First-principles data

Task: estimate the RPBE ΔSCF on r2SCAN+rVV10 geometries result for a surface Al atom (bonded to 9 Al, and to W of the adsorbate; 0.1 Å above the adsorbate-free surface's top heavy atom; one of 3 alike) beside the adsorbed product of the step W(CO)6 → W(CO)5* + CO* on clean Al(111) (coverage 0.91 × 10¹⁴ cm⁻²) (remark: its lab check passed, but had no case like this; the product may have lower forms).
Answer: Al 2p3/2 binding energy (referenced to the Fermi level, calibrated to one measured line) 72.81 eV and binding energy offset of the aluminum 2p3/2 photoemission peak from the substrate's own peak 0.16 eV

Q: What does DD-r2SCAN + one-dimensional multiphonon theory with HSE06 coupling give for vanadium at the Ti position in anatase TiO₂ (M_tot = 1 μ_B at q = +2, M_tot = 0 μ_B at q = +1) (remark: the same atoms are lower as another defect; other routes probably dominate; such values missed their lab check badly, and real capture can be far faster)?
A: The direct non-radiative multiphonon capture cross-section for electrons at 300 K, defect initially in charge state +2 is 1.7e-19 cm².

Q: What does harmonic transition-state theory on rev-vdW-DF2 give for the reaction MoH2Cp2* → MoH2(cyclo[CCHCHCHCH])(Cp)* + H* on Si-terminated tetragonal MoSi2(112) precovered with 7.3 H per nm² (surface cell area 1.65 nm²) (remark: this method missed its lab check on clean surfaces' barriers; the surface itself rearranges; may be too fast, as any rise to the separated fragments isn't counted)?
A: The log10 of the forward rate constant in s⁻¹ at 200 °C is 1.4, the log10 of the forward rate constant in s⁻¹ at 300 °C is 3.2 and the log10 of the forward rate constant in s⁻¹ at 400 °C is 4.5.

Q: What does r2SCAN give for a Ga atom (neighbours O at 1.81, 1.82 and 1.85 Å; H at 1.64 Å; nearest metal Zn at 2.90 Å; 1.64 Å from the defect) at an O vacancy holding two H (charge 0; as two H on metals; the missing O was bonded to 1 Ga and 3 Zn; nearest metals Ga at 1.6 Å, Zn at 2.1 Å, Zn at 2.2 Å, Zn at 3.0 Å and Zn at 3.5 Å) in amorphous Ga-Zn mixed oxide with a molar Ga-to-Zn ratio of 1:5 (remark: such values missed their lab check; a learned potential made the glass; includes a lasting rearrangement of the glass)?
A: The nuclear quadrupole coupling constant C_Q of ⁷¹Ga is -8.9 MHz and the quadrupolar asymmetry is 0.77.